According to HSE, VBr2Cl (space group Cmcm, orthorhombic) has a computed smallest direct gap of 2.63 eV.
According to HSE, C15H11I2MnN3 (space group C2/c, monoclinic) has a computed smallest direct gap of 2.75 eV and a computed band gap including spin-orbit coupling of 2.71 eV.